| Formula | Space group | Case | Functional | Remark | Substitution energy [eV] |
|---|---|---|---|---|---|
| ZrTiN$_2$ | P3m1, No. 156 | Nb$_{\mathrm{Zr}}$ defect, site fraction 1/9 | PBE | doubtful: it includes the strain energy of another functional's geometry | 1.03 |
| C15 CaAl$_2$ | - | Cd$_{\mathrm{Al}}$ defect, site fraction 1/32 | LDA | doubtful | 0.24 |
| LaFeSi | P4/nmm | Zn substituting for Fe, 1 in 8 | SevenNet-0 (machine-learned potential) | - | 0.64 |
| Nb$_6$BiSb | Pm$\bar{3}$, No. 200 | Si$_{\mathrm{Sb}}$ defect, site fraction 1/4 | r²SCAN | - | 0.02 |
| InGaN$_2$ | P$\bar{4}$m2, No. 115 | Pb$_{\mathrm{In}}$ defect, ε$_{biaxial}$ = -0.5%, strain plane (001) in the ordered-cell basis, doping level 1/8 | PBE+D3(BJ) | doubtful: it includes the strain energy of another functional's geometry | 2.26 |
| SnGeTe$_2$ | Cm, No. 8 | In$_{\mathrm{Sn}}$ defect, site fraction 1/9 | PET-OMAD-S (machine-learned potential) | doubtful: the cells may differ in a second way, such as a distortion that only some of them made, so their differences needn't come from the stated change | -0.01 |
| Ga$_8$Se$_7$S | Cm, No. 8 | Ge$_{\mathrm{Ga}}$ defect (site 2 of 8), site fraction 1/16 | PBE+D3(BJ) | - | 1.56 |
| Ti$_2$MoSi$_6$ | C222, No. 21 | Fe$_{\mathrm{Mo}}$ defect, site fraction 1/4 | PBE | - | 1.35 |
| InAlPSb | P3m1 | Sn substituting for In, 1 in 9 | LDA | doubtful: it includes the strain energy of another functional's geometry | 0.65 |
| CaCrF$_4$ | I4/mcm, No. 140 | H$_{\mathrm{F}}$ defect, site fraction 1/16 | PBEsol | - | 4.47 |
| Ge$_3$Si$_3$N$_8$ | Pm, No. 6 | O$_{\mathrm{N}}$ defect (site 7 of 8), site fraction 1/16 | r²SCAN | - | 1.02 |
| Ga$_4$Bi$_3$Sb | I4mm, No. 107 | S$_{\mathrm{Bi}}$ defect (site 2 of 2), site fraction 1/12 | LDA | doubtful: it includes the strain energy of another functional's geometry | -0.95 |
| GeSi$_3$C$_3$Sn | P3m1, No. 156 | Al$_{\mathrm{Ge}}$ defect, site fraction 1/4 | LDA | doubtful: it includes the strain energy of another functional's geometry | 0.03 |
| CrFeO$_3$ | R$\bar{3}$, No. 148 | Ni$_{\mathrm{Fe}}$ defect, site fraction 1/8 | PBE | - | 0.92 |
| Sc2AlN3 | Immm | Sn substituting for Sc, 1 in 10 | PET-OMAD-S (machine-learned potential) | - | 4.98 |
| diamond cubic silicon | - | P$_{\mathrm{Si}}$ defect, site fraction 1/32 | SevenNet-l3i5 (machine-learned potential) | - | 0.30 |
| copper gallium sulfide | R$\bar{3}$m, No. 166 | Ge$_{\mathrm{Ga}}$ defect, site fraction 1/7 | PBEsol | - | 0.42 |
| GeSiO$_4$ | Cmmm, No. 65 | Al$_{\mathrm{Si}}$ defect, site fraction 1/4 | LDA | doubtful: it includes the strain energy of another functional's geometry | 0.86 |
| Pb$_3$S$_2$Se | P$\bar{1}$, No. 2 | Br$_{\mathrm{S}}$ defect (site 3 of 3), site fraction 1/12 | PBE | doubtful: it includes the strain energy of another functional's geometry | -0.23 |
| FeB-type TiSi | Pnma | In substituting for Si, 1 in 16 | PBE | - | 2.33 |
| hexagonal pentamolybdenum trisilicide | - | Cr$_{\mathrm{Mo}}$ defect (15-fold site), site fraction 1/20 | PET-OMat-S (machine-learned potential) | - | 0.53 |
| RuCoAl2 | Fm-3m | Ge substituting for Al, 1 in 16 | SevenNet-l3i5 (machine-learned potential) | - | 0.99 |
| ZrPtS$_2$Se$_2$ | P3m1, No. 156 | As$_{\mathrm{S}}$ defect (next to 3 Zr), site fraction 1/8 | rev-vdW-DF2 | - | 2.17 |
| NbW$_2$MoS$_8$ | P3m1, No. 156 | Bi$_{\mathrm{W}}$ defect (site 1 of 2), site fraction 1/6 | PBE+D3(BJ) | - | 5.35 |
| MgCdS2 | R3m | Cl substituting for S (next to 1 Cd and 3 Mg), 1 in 14 | PET-OMat-S (machine-learned potential) | - | 0.16 |
| fluorite-type platinum dialuminide | Fm$\bar{3}$m, No. 225 | Sn$_{\mathrm{Al}}$ defect, site fraction 1/16 | PBE | doubtful: it includes the strain energy of another functional's geometry | 0.91 |
| Sn$_2$S$_3$Se | Imm2, No. 44 | Br$_{\mathrm{Se}}$ defect, site fraction 1/4 | revPBE | doubtful: it includes the strain energy of another functional's geometry | -0.20 |
| TaW$_2$N$_3$ | R32, No. 155 | Ti$_{\mathrm{Ta}}$ defect, (0001)-oriented, in-plane biaxial strain of +2%, 1 of 4 sites doped | revPBE | doubtful: it includes the strain energy of another functional's geometry | -1.99 |
| LaBiO$_3$ | R3c, No. 161 | Ge$_{\mathrm{Bi}}$ defect, site fraction 1/6 | PET-OMat-S (machine-learned potential) | - | 0.91 |
| Al$_4$Se$_3$S | P3m1, No. 156 | Pb$_{\mathrm{Al}}$ defect (site 2 of 4), (0001)-oriented, in-plane biaxial strain of +3%, 1 of 16 sites doped | LDA | doubtful: it includes the strain energy of another functional's geometry | 1.78 |
| HfZr4N5 | I4/m | C substituting for N (next to 2 Hf and 4 Zr), 1 in 20 | MACE-MPA-0 (machine-learned potential) | - | 1.24 |
| SrTiGeO$_5$ | P2$_1$/c, No. 14 | substitutional vanadium impurity at the Ge site, site fraction 1/4 | PBEsol | - | -1.62 |